crystal & space group & system & theory & remark & result & experiment \\
\hline
Lu8Te & P-62m & -1% uniaxial strain along [11-20] & r2SCAN+SOC & - & density of states within about 0.2 eV of the Fermi level 0.835 states/eV per atom & - \\
InAlP$_2$ & P-6m2 & - & GGA-PBEsol & doubtful & density of states within about 0.2 eV of the Fermi level 0.263 states/eV per atom & - \\
gold (Au) & Fm-3m & - & GGA-PBE & - & density of states within about 0.2 eV of the Fermi level 0.293 states/eV per atom; mean Fermi velocity 13.28 10⁵ m/s; shear modulus (Hill average) 19.41 GPa; Young's modulus (Hill average) 55.63 GPa; elastic constant C11 153.5 GPa; elastic constant C12 130.9 GPa & shear modulus = 28 GPa (fcc, polycrystal), Young's modulus = 78 GPa (isotropic), C11 = 192.44 GPa (single crystal, 296.5 K), C12 = 162 GPa (cubic, 298 K) \\
InGaNAs & P3m1 & - & GGA-PBEsol & - & density of states within about 0.2 eV of the Fermi level 0.338 states/eV per atom; mean Fermi velocity 4.520 10⁵ m/s & - \\
PdCo$_5$ & P-6m2 & - & LDA & - & density of states within about 0.2 eV of the Fermi level 0.948 states/eV per atom; spin polarisation near the Fermi level -62.87 %; largest spin moment on one atom 1.696 μB & - \\
W2Si3C5 & R3m & - & GGA-PBEsol & - & density of states within about 0.2 eV of the Fermi level 0.274 states/eV per atom & - \\
L12 Fe3Ni & Pm-3m & -0.5% uniaxial strain along [001] & GGA-PBEsol & - & density of states within about 0.2 eV of the Fermi level 1.417 states/eV per atom; mean Fermi velocity 2.589 10⁵ m/s; spin polarisation near the Fermi level 16.48 %; largest spin moment on one atom 1.812 μB; energy relative to the unstrained cell 0.120 meV/atom; uniaxial stress, positive in tension -0.662 GPa & - \\
LaIr2 & Fd-3m & -1.2% uniaxial strain along [110] & GGA-PBE & - & density of states within about 0.2 eV of the Fermi level 0.555 states/eV per atom; energy relative to the unstrained cell 1.767 meV/atom; uniaxial stress, positive in tension -2.274 GPa & - \\
Ru$_2$Ni & P-3m1 & - & GGA-PBE & - & density of states within about 0.2 eV of the Fermi level 1.439 states/eV per atom; mean Fermi velocity 3.564 10⁵ m/s; shear modulus (Hill average) 131.5 GPa; Young's modulus (Hill average) 337.0 GPa; elastic constant C11 477.7 GPa; elastic constant C12 194.0 GPa & - \\
titanium(IV) telluride (TiTe$_2$) & - & two-dimensional crystal & AM05 & - & density of states within about 0.2 eV of the Fermi level 0.482 states/eV per atom & - \\
HfOTe & P3m1 & - & LDA & - & density of states within about 0.2 eV of the Fermi level 0.281 states/eV per atom; mean Fermi velocity 3.242 10⁵ m/s & - \\
CsCl-type RhIn & - & - & GGA-PBEsol & - & density of states within about 0.2 eV of the Fermi level 0.552 states/eV per atom; mean Fermi velocity 3.834 10⁵ m/s; melting point 1791 K & - \\
MoNbTe4 & P-6m2 & - & r2SCAN+rVV10 & - & density of states within about 0.2 eV of the Fermi level 0.526 states/eV per atom & - \\
PdIn$_2$Zn & Pmm2 & - & GGA-PBE & - & density of states within about 0.2 eV of the Fermi level 0.303 states/eV per atom; mean Fermi velocity 8.734 10⁵ m/s & - \\
In2TeS & R-3m & - & GGA-PBEsol & - & density of states within about 0.2 eV of the Fermi level 0.517 states/eV per atom; mean Fermi velocity 6.943 10⁵ m/s & - \\
HfZr$_2$S$_6$ & I4/mmm & - & GGA-PBE & - & density of states within about 0.2 eV of the Fermi level 0.144 states/eV per atom & - \\
Mo$_4$RuCo & R-3m & - & r²SCAN & - & density of states within about 0.2 eV of the Fermi level 1.304 states/eV per atom & - \\
zinc germanium diarsenide (ZnGeAs$_2$) & R3m & - & LDA & - & density of states within about 0.2 eV of the Fermi level 0.168 states/eV per atom; mean Fermi velocity 4.723 10⁵ m/s & - \\
Ac3In & P63/mmc & - & r²SCAN & - & density of states within about 0.2 eV of the Fermi level 1.235 states/eV per atom & - \\
AlMo & Cmmm & on the lattice of WMo & GGA-PBE & - & density of states within about 0.2 eV of the Fermi level 0.461 states/eV per atom & - \\
θ-dinickel silicide & P6$_3$/mmc & - & revTPSS & - & density of states within about 0.2 eV of the Fermi level 0.551 states/eV per atom & - \\
BaZrTe$_6$ & Amm2 & - & PBE+D3(BJ) & doubtful & density of states within about 0.2 eV of the Fermi level 0.360 states/eV per atom & - \\
MgCu$_6$Zn & P4/mmm & -0.8% (110) biaxial strain & r²SCAN & - & density of states within about 0.2 eV of the Fermi level 0.280 states/eV per atom; energy relative to the unstrained cell 1.455 meV/atom; mean in-plane stress, positive in tension -1.887 GPa & - \\
Ta$_2$NbC$_3$ & Immm & under uniaxial strain of -1.2% in the [100] direction & GGA-PBEsol & - & density of states within about 0.2 eV of the Fermi level 0.311 states/eV per atom; energy relative to the unstrained cell 2.584 meV/atom; uniaxial stress, positive in tension -6.269 GPa & - \\
molybdenum mononitride (MoN) & P6$_3$/mmc & +0.8% (0001) biaxial strain & r²SCAN & - & density of states within about 0.2 eV of the Fermi level 0.369 states/eV per atom; energy relative to the unstrained cell 2.857 meV/atom; mean in-plane stress, positive in tension 5.622 GPa & - \\
Pt2Pd3Ge2Si3 & P3m1 & - & LDA & - & density of states within about 0.2 eV of the Fermi level 0.404 states/eV per atom & - \\
KLiBi2O6 & R3m & on the lattice of KLiNb2O6 & LAK & - & density of states within about 0.2 eV of the Fermi level 0.992 states/eV per atom & - \\
Co3Ni4Cu3 & P3m1 & - & r²SCAN & - & density of states within about 0.2 eV of the Fermi level 0.735 states/eV per atom; spin polarisation near the Fermi level -58.97 %; largest spin moment on one atom 2.003 μB & - \\
B2 TiCu & Pm-3m & - & GGA-PBEsol & - & density of states within about 0.2 eV of the Fermi level 0.929 states/eV per atom; mean Fermi velocity 2.802 10⁵ m/s; spin polarisation near the Fermi level -4.05 %; largest spin moment on one atom 0.557 μB & - \\
alpha-Ti & P63/mmc & +2.4% biaxial strain in the (0001) plane, other dimensions held & r²SCAN & - & density of states within about 0.2 eV of the Fermi level 0.872 states/eV per atom; mean Fermi velocity 3.293 10⁵ m/s & - \\
RuCu & P-6m2 & - & GGA-PBE & - & density of states within about 0.2 eV of the Fermi level 1.233 states/eV per atom; mean Fermi velocity 3.689 10⁵ m/s & - \\
rock-salt yttrium monoantimonide & - & - & WC & - & density of states within about 0.2 eV of the Fermi level 0.148 states/eV per atom & - \\